Calculations on trigonal Ni₂Au₇ (space group #162) (-1.5% uniaxial strain along [1-100], other dimensions held) with r²SCAN yield a density of states N(E) averaged over approximately E_F ± 0.2 eV of 0.577 states/eV per atom, an E(ε) − E(0) of 2.410 meV atom⁻¹ and an applied uniaxial stress (σ > 0 for tension) of -3.309 GPa.